First-principles data

Crystal & Symmetry & System & Theory & Remark & Heat of formation [eV per atom] & measured \\
\hline
W$_3$Ge$_2$Si$_4$ & Cm & - & optB86b-vdW & doubtful: it includes the strain energy of another functional's geometry & -0.17 & - \\
TaRu$_2$Ag & Fm-3m & - & DFT-PBE & - & 0.13 & - \\
HfZrMo$_4$N$_6$ & C2/m & - & DFT-PBEsol & - & -0.86 & - \\
MnZnF$_4$ & I4$_1$/a & - & DFT-PBE & not the ground state & -2.29 & - \\
Ta$_2$V$_2$Ni$_2$C & I-4m2 & - & DFT-PBE & - & -0.38 & - \\
YBi$_2$Pb & P4/mmm & - & WC & - & -0.41 & - \\
LaPd2Si2 & I4/mmm & - & SevenNet-0 (machine-learned potential) & - & -0.95 & - \\
Al$_2$NP & P3m1 & - & DFT-PBE & - & -0.72 & - \\
NbZrGe2O8 & Pmm2 & - & PBE+D3(BJ) & - & -2.18 & - \\
ordered Sc$_{0.5}$Al$_{0.5}$N & P3m1 & - & DFT-PBE & - & -1.42 & - \\
GeSiO4 & Cmmm & - & DFT-r2SCAN & doubtful: it includes the strain energy of another functional's geometry & -2.29 & - \\
RhCo$_3$ & Cmmm & - & DFT-r2SCAN & doubtful: it includes the strain energy of another functional's geometry & 0.01 & - \\
CeLaOs$_4$ & F-43m & - & DFT-PBEsol & - & -0.10 & - \\
MoCo$_2$ & Fd-3m & - & DFT-PBEsol & - & 0.00 & - \\
ZrMoCN & P3m1 & - & r2SCAN+rVV10 & doubtful: it includes the strain energy of another functional's geometry & -0.58 & - \\
Sr3HfSnO7 & I4mm & - & rSCAN & doubtful: it includes the strain energy of another functional's geometry & -3.13 & - \\
ordered Sn$_{0.5}$Ge$_{0.5}$S & Pmn2$_1$ & - & DFT (LDA) & doubtful: it includes the strain energy of another functional's geometry & -0.45 & - \\
In$_5$AlP$_6$ & Cm & - & BLYP & - & -0.38 & - \\
cubic perovskite NaNbO$_3$ & - & - & LAK & doubtful: it includes the strain energy of another functional's geometry & -2.66 & NaNbO3 (Pbcm): formation enthalpy = -1315.9 kJ/mol, or -2.7277 eV/atom (298 K) \\
Ga$_3$Al$_4$As$_7$ & R3m & R3m atomic arrangement with 14% mixed pairs & PET-OMAD-S+D3(BJ) (machine-learned potential) & - & -0.32 & - \\
Pt$_2$Co$_2$SiGe$_3$ & Pm & - & DFT-PBEsol & - & -0.51 & - \\
IrNiSi$_4$ & C2/m & - & DFT (LDA) & - & -0.53 & - \\
CuSnZnO$_3$ & P4mm & - & DFT (LDA) & doubtful: it relaxed to a cell whose proportions differ from the given one's by over 8% & -1.20 & - \\
InGa$_5$P$_6$ & R3 & - & DFT-PBEsol & - & -0.35 & - \\